Computed values

TaRu₃(111) slab (space group Pm-3m) | r²SCAN | surface energy: 2.50 J/m²
Ca₃LaN₃ (space group P6₃/mmc) | r²SCAN | volume: 18.7 Å³ per atom